DFT results

Within r2SCAN meta-GGA, GaPt2Sr2 [Immm, orthorhombic] is found to have a NN Pt–Ga separation of 2.58 angstrom and a NN Sr–Pt separation of 3.19 angstrom.
Sc6AuAl5 [Cmmm] was studied in r2SCAN meta-GGA, where its NN Sc–Al separation equals 2.91 angstrom and its NN Sc–Au separation equals 2.92 angstrom.
Within r2SCAN meta-GGA, AlPbNaF6 [P-31c, trigonal] is found to have a NN Al–F separation of 1.82 angstrom, a NN Na–F separation of 2.25 angstrom and a NN Pb–F separation of 2.48 angstrom.
Within r2SCAN meta-GGA, Rb2Cs2P2O7 [C2/m, monoclinic] is found to have a NN P–O separation of 1.52 angstrom, a NN Rb–O separation of 2.81 angstrom and a NN Cs–O separation of 3.09 angstrom.
Within r2SCAN+U, KW6O14(PO4)2 [Pm] is found to have a NN P–O separation of 1.52 angstrom, a NN W–O separation of 1.78 angstrom and a NN K–O separation of 2.68 angstrom.
InMgCa3 [Cmcm, orthorhombic] was studied in r2SCAN meta-GGA, where its NN Ca–Mg separation equals 3.33 angstrom and its NN Ca–In separation equals 3.34 angstrom.
Within r2SCAN meta-GGA, GaTa5 [Cmmm, orthorhombic] is found to have a minimum Ta–Ta interatomic distance of 2.79 angstrom and a NN Ta–Ga separation of 2.83 angstrom.
TlLa(CO3)2 [C2/c] was studied in r2SCAN meta-GGA, where its NN C–O separation equals 1.27 angstrom, its NN La–O separation equals 2.42 angstrom and its NN Tl–O separation equals 2.87 angstrom.
Within r2SCAN meta-GGA, VTaSb4 [Cm, monoclinic] is found to have a NN V–Sb separation of 2.74 angstrom, a minimum Sb–Sb interatomic distance of 2.80 angstrom and a NN Ta–Sb separation of 2.84 angstrom.
C9H8N4 [P21, monoclinic] was studied in r2SCAN+rVV10, where its NN H–N separation equals 1.02 angstrom, its NN C–H separation equals 1.08 angstrom and its NN C–N separation equals 1.30 angstrom.
Within r2SCAN meta-GGA, SrRuRhB2 [I-4m2] is found to have a NN Rh–B separation of 2.09 angstrom, a NN Ru–B separation of 2.09 angstrom and a NN Sr–B separation of 3.26 angstrom.
YSc2Ag6 [C2/m] was studied in r2SCAN meta-GGA, where its minimum Ag–Ag interatomic distance equals 2.90 angstrom, its NN Sc–Ag separation equals 2.93 angstrom and its NN Y–Ag separation equals 2.93 angstrom.